First-principles data

| Formula | Space group | Case | Theory | Density of states within about 0.2 eV of the Fermi level [states/eV per atom] |
|---|---|---|---|---|
| intermetallic Pt₆Ag₂Zn | No. 69 | +3.6% (001) biaxial strain | r2SCAN+SOC | 0.861 |